- Mg2 S1 Se1 Te2 Zn2 in P4mm, #99, superlattice period 1 + 1: DFT-PBE ρ 4.971 g/cm³, mean nearest-neighbour distance 2.641 Å, a-axis lattice constant 3.919 Å, c-axis lattice parameter 11.87 Å, mean Mg NN distance 2.641 Å, mean Zn NN distance 2.580 Å
- Ge2 Hf1 Si2 V2 Zr1 in Pmm2, #25, superlattice period 1 + 1: DFT-PBEsol ρ 7.500 g/cm³, mean nearest-neighbour distance 2.627 Å, a-axis lattice constant 3.970 Å, b-axis lattice constant 6.773 Å, c-axis lattice parameter 4.718 Å, average bond length from Zr to its 10 closest atoms 2.818 Å
- S1 Se1 W1 in R3m, #160, superlattice period 4 + 4: PBE+D3(BJ) ρ 8.770 g/cm³, mean nearest-neighbour distance 2.460 Å, a-axis lattice constant 3.218 Å, c-axis lattice parameter 74.71 Å, average bond length from S to its 3 closest atoms 2.415 Å, average bond length from Se to its 3 closest atoms 2.525 Å
- C2 N2 Nb3 Ta1 in Pmm2, #25, superlattice period 1 + 1: DFT-PBE ρ 9.698 g/cm³, mean nearest-neighbour distance 2.217 Å, a-axis lattice constant 3.054 Å, b-axis lattice constant 5.455 Å, c-axis lattice parameter 5.260 Å, average bond length from N to its 6 closest atoms 2.228 Å
- C1 N1 Nb2 in R-3m, #166: DFT-r2SCAN ρ 7.995 g/cm³, mean nearest-neighbour distance 2.209 Å, a-axis lattice constant 3.144 Å, c-axis lattice parameter 30.83 Å, average bond length from Nb to its 6 closest atoms 2.224 Å
- Ni2 Pd2 S1 Se1 Te2 in P3m1, #156, superlattice period 2 + 2: DFT-PBE ρ 7.902 g/cm³, mean nearest-neighbour distance 2.582 Å, a-axis lattice constant 3.908 Å, c-axis lattice parameter 22.14 Å, average bond length from Se to its 6 closest atoms 2.643 Å, average bond length from S to its 6 closest atoms 2.617 Å
- Ag1 K1 O6 Ta2 in P4/mmm, #123, superlattice period 2 + 2: DFT-PBE ρ 7.798 g/cm³, mean nearest-neighbour distance 2.167 Å, a-axis lattice constant 4.009 Å, c-axis lattice parameter 16.03 Å, average bond length from K to its 12 closest atoms 2.838 Å, average bond length from Ag to its 12 closest atoms 2.831 Å
- Au3 Ir2 in Immm, #71: DFT-PBEsol ρ 20.50 g/cm³, mean nearest-neighbour distance 2.716 Å, a-axis lattice constant 2.785 Å, b-axis lattice constant 4.057 Å, c-axis lattice parameter 13.98 Å, average bond length from Au to its 12 closest atoms 2.823 Å
- As4 Mo2 Ta1 W1 in Pmm2, #25: DFT-r2SCAN ρ 10.78 g/cm³, mean nearest-neighbour distance 2.560 Å, a-axis lattice constant 3.357 Å, b-axis lattice constant 6.735 Å, c-axis lattice parameter 5.833 Å, average bond length from As to its 6 closest atoms 2.570 Å
- InGaN2 in Cm: DFT-PBEsol ρ 6.609 g/cm³, mean nearest-neighbour distance 2.000 Å, a-axis lattice constant 12.34 Å, b-axis lattice constant 3.349 Å, c-axis lattice parameter 5.843 Å, lattice angle β of the conventional cell 117.8 degrees
- As1 Ga1 in R-3m, #166: DFT-PBE ρ 4.978 g/cm³, mean nearest-neighbour distance 2.491 Å, a-axis lattice constant 4.071 Å, c-axis lattice parameter 20.17 Å, average bond length from As to its 4 closest atoms 2.500 Å; vs lab value: As1 Ga1 (zincblende, F-43m): density 5.32 g/cm³ (300 K)
- Cd3 S2 Se2 Te2 Zn3 in Pc, #7, superlattice period 2 + 2: DFT-PBE ρ 5.152 g/cm³, mean nearest-neighbour distance 2.496 Å, a-axis lattice constant 5.993 Å, b-axis lattice constant 8.544 Å, c-axis lattice parameter 14.06 Å, lattice angle β of the conventional cell 115.2 degrees